First-principles data

HISS predicts that Ir₃Zn (Pmmm) has a D(E) averaged from about 0.2 eV below to about 0.2 eV above EF of 0.506 states/eV per atom and a mean Fermi velocity ⟨vF⟩ of 5.395 10⁵ m/s.
DFT-LDA predicts that Ge5C (Imm2) has a D(E) averaged from about 0.2 eV below to about 0.2 eV above EF of 0.073 states/eV per atom.
hybrid DFT (HSE06) predicts that ScRh₂Ag (P4/mmm) has a D(E) averaged from about 0.2 eV below to about 0.2 eV above EF of 0.805 states/eV per atom, a mean Fermi velocity ⟨vF⟩ of 3.881 10⁵ m/s, an isotropic shear modulus μ (Hill approximation) of 64.22 GPa, a Hill-averaged Young's modulus of 169.9 GPa, an elastic tensor component C11 of 216.4 GPa and an elastic tensor component C12 of 119.3 GPa.
DFT (PBEsol) predicts that NbVW (Imma) has a D(E) averaged from about 0.2 eV below to about 0.2 eV above EF of 0.474 states/eV per atom, an isotropic shear modulus μ (Hill approximation) of 88.60 GPa, a Hill-averaged Young's modulus of 235.9 GPa, an unscreened plasma energy averaged over polarisation directions of 4.363 eV, a direction-averaged ρλ of 13.81 10⁻¹⁶ Ω m² and a ν_VRH of 0.331.
HSE03 gives PtGe₂ (platinum digermanide) (Fm-3m) (on the lattice of PtSn2) a D(E) averaged from about 0.2 eV below to about 0.2 eV above EF of 0.430 states/eV per atom.
HISS gives La₃Te₂S (P-3m1) (at 6 GPa) a D(E) averaged from about 0.2 eV below to about 0.2 eV above EF of 0.472 states/eV per atom.
DFT (r2SCAN) predicts that Zr3Ga (Pm-3m) has a D(E) averaged from about 0.2 eV below to about 0.2 eV above EF of 0.711 states/eV per atom, a mean Fermi velocity ⟨vF⟩ of 3.627 10⁵ m/s, an unscreened plasma energy averaged over polarisation directions of 4.021 eV and a direction-averaged ρλ of 13.86 10⁻¹⁶ Ω m².
DFT-LDA gives VTiSiC3 (P3m1) (at 3 GPa) a D(E) averaged from about 0.2 eV below to about 0.2 eV above EF of 0.436 states/eV per atom.
DFT (r2SCAN) gives Co₂RuAl₃ (P4/mmm) a D(E) averaged from about 0.2 eV below to about 0.2 eV above EF of 0.348 states/eV per atom.
DFT (r2SCAN) gives Mg₃Cu₂In (P4/mmm) a D(E) averaged from about 0.2 eV below to about 0.2 eV above EF of 0.289 states/eV per atom, an unscreened plasma energy averaged over polarisation directions of 7.888 eV, an ωp (basal plane) of 8.138 eV, a free-carrier plasma energy in the c direction of 7.362 eV, a direction-averaged ρλ of 9.737 10⁻¹⁶ Ω m² and a ρλ perpendicular to the c-axis of 9.318 10⁻¹⁶ Ω m².
HISS predicts that Cu2HgPbS2Te2 (Fmm2) has a D(E) averaged from about 0.2 eV below to about 0.2 eV above EF of 0.024 states/eV per atom.
rSCAN predicts that MoAgPt (I4mm) has a D(E) averaged from about 0.2 eV below to about 0.2 eV above EF of 0.554 states/eV per atom and a mean Fermi velocity ⟨vF⟩ of 5.472 10⁵ m/s.
DFT (PBEsol) predicts that CSi₇ (Pm) has a D(E) averaged from about 0.2 eV below to about 0.2 eV above EF of 0.090 states/eV per atom.
hybrid DFT (HSE06) predicts that Ti₂ZnSn (P4/mmm) has a D(E) averaged from about 0.2 eV below to about 0.2 eV above EF of 0.644 states/eV per atom, a mean Fermi velocity ⟨vF⟩ of 3.654 10⁵ m/s, an isotropic shear modulus μ (Hill approximation) of 52.13 GPa, a Hill-averaged Young's modulus of 135.2 GPa, an elastic tensor component C11 of 195.3 GPa and an elastic tensor component C12 of 75.47 GPa.
SCAN gives zinc-blende cobalt mononitride a D(E) averaged from about 0.2 eV below to about 0.2 eV above EF of 0.725 states/eV per atom and a mean Fermi velocity ⟨vF⟩ of 4.945 10⁵ m/s.
DFT-LDA gives TaNi₃Al₂ (P4/mmm) (on the lattice of TaIr3Al2) a D(E) averaged from about 0.2 eV below to about 0.2 eV above EF of 0.794 states/eV per atom.